- CaPdIn2(001) surface in Cmcm, 11.6 Å thick film: r²SCAN+SOC density of states within about 0.2 eV of the Fermi energy 0.514 states/eV per atom
- RuSeTe in P2_13, neutral antisite Se on the Ru sublattice, 24-atom supercell, elemental reference states: HSE06 (remark: doubtful: it includes the strain energy of another functional's geometry) E_f 4.85 eV
- Pd5SnTe2, neutral antisite Pd on the Sn sublattice in a sheet, 32 atoms/cell: PBEsol density of states within about 0.4 eV of the Fermi energy 0.552 states/eV per atom
- La3Cr2N6(101) surface in I4/mmm, 7.5 Å thick film: HSE06 (remark: doubtful: it includes the strain energy of another functional's geometry) surface energy γ 0.83 J m-2
- ordered ZnS0.5Te0.5 in Cm, Se substituting for Te (site 2 of 3), site fraction 1/9: r²SCAN+SOC (remark: doubtful: it includes the strain energy of another functional's geometry) substitution energy -0.81 eV
- Sc4AgZn in P4/mmm: TM density of states within about 0.2 eV of the Fermi energy 1.511 states/eV per atom
- MgLaY, (100) thin film, ~8 Å thick, outermost Mg replaced by In: r²SCAN calculated E_gap 0.00 eV
- VRh2Pt(100) surface in Ama2, 4.3 Å thick film: PET-OMat-S (machine-learned potential) surface energy γ 1.91 J m-2
- Rh3Bi2S2 in I213, neutral H interstitial, 28-atom cell, from the pure elements: PBEsol E_f 0.47 eV
- FrZnAs(11-20) surface in P-6m2, 4.2 Å thick film: r²SCAN surface energy γ 0.27 J m-2
- Ti4AuGaC2 in P-6m2: LDA (remark: doubtful: the average over energy may be far from the value at the Fermi level itself, and can even change the other way) density of states within about 0.4 eV of the Fermi energy 0.599 states/eV per atom
- Mn2Pt5Zn(100) surface in Pbam, 5.4 Å thick film: PBEsol work function φ 4.75 eV
- Ba4As2ClI in P2/m, S substituting for Cl, site fraction 1/4: AM05 (remark: doubtful: it includes the strain energy of another functional's geometry) substitution energy 1.57 eV
- BaSr3S4 in P4/mmm, (110) surface, 9.1 Å film: PBEsol EA 2.14 eV
- Zn in R-3m, Cd substituting for Zn (site 1 of 2), 8.33% Cd: r²SCAN (remark: doubtful: the k-mesh, or the interpolation on it, may be too coarse) a 2.614 Å, lattice parameter c 23.53 Å, mean distance between the dopant and its 12 nearest neighbours 2.851 Å, relative change in volume per atom 8.933 %
- VMo2CrN4(11-20) surface in P-6m2, 4.1 Å thick film: mBEEF (remark: doubtful) density of states within about 0.2 eV of the Fermi energy 0.575 states/eV per atom
- BaN3Cl in P2_1/m, neutral N vacancy defect (2-fold site), 30-atom supercell, elemental reference states: SevenNet-0 (machine-learned potential) E_f -0.46 eV
- MgZn3S2Se2 in Pm: HSE06 hole effective mass (harmonic mean over directions) 0.492 m_0
- La3Mn2N5 in Immm: LDA (remark: not the ground state) magnetic moment 0.43 μB per atom
- BaP3 in C2/m: HSE06 calculated E_gap 1.23 eV
- Sb3Se4 in R-3m: r²SCAN+rVV10 density of states within about 0.2 eV of the Fermi energy 0.406 states/eV per atom
- HfTiZnGa(100) surface in I-4m2, 4.1 Å thick film: PBEsol calculated E_gap 0.00 eV
- Cu2CdGeS3Te(010) surface in Cm, 7.9 Å thick film: PBEsol EA 3.95 eV
- LiSrBi(100) surface in Pnma, 16.2 Å thick film: PBEsol ionization potential (IP) 3.54 eV
- TlHgInBr6 in P312: r²SCAN (remark: doubtful: two programs disagree under PBEsol) lattice parameter c 7.207 Å
- ScBi2SbTe6 in Pm: MGGAC hole effective mass (harmonic mean over directions) 0.265 m_0
- ordered Mg0.625Zn0.375O in I4/mmm, Cu substituting for Mg (site 2 of 2), site fraction 1/10: r²SCAN+D3(BJ)-ATM substitution energy 4.92 eV
- ScRhCuSi2 in I-4m2: PBEsol mean atomic volume 14.7 A^3/atom
- Fe3Co2Ni in P3m1: HISS (remark: not the ground state) largest single-site spin moment (m_max) 3.155 μB
- Ca2Pd2Ag in C2/m, Cu substituting for Ag, site fraction 1/6: r²SCAN+D3(BJ) density of states within about 0.4 eV of the Fermi energy 0.326 states/eV per atom
- Mg2Cd3Se3Te2(11-20) surface in R3m, 4.4 Å thick film: HISS (remark: doubtful: it includes the strain energy of another functional's geometry) surface energy γ 0.29 J m-2
- NbCuAl(110) surface in I4mm, 12.2 Å thick film: PBEsol surface energy γ 2.03 J m-2